DFT results

Formula	System	Theory	Remark	Nuclear quadrupole coupling constant of ⁴⁵Sc [MHz]
m-HfO<sub>2</sub>	Mg–Sc defect pair (MgHf–ScHf), charge 0, spin 1/2, about C1 symmetry, nucleus: Sc with 7 O at 2.10 to 2.28 Å, part of the defect, 2.28 Å from the atom with the most spin	r2SCAN on HSE06 geometries	not checked against measurements	-17.1